{"compound": "Y₂Pt₃AlSi₄", "space_group": "#115", "system": "neutral point defect v_Pt (4-fold site), cell size N_atoms = 30", "method": "r2SCAN+SOC", "mean density of states in a window of roughly ±0.4 eV centred on EF [states/eV per atom]": 0.285}
{"compound": "Pd₂Si", "space_group": "#157", "system": "point defect Ni_Si (site 2 of 2), 1 of 9 replaced", "method": "HSE06 hybrid DFT", "mean density of states in a window of roughly ±0.4 eV centred on EF [states/eV per atom]": 0.271}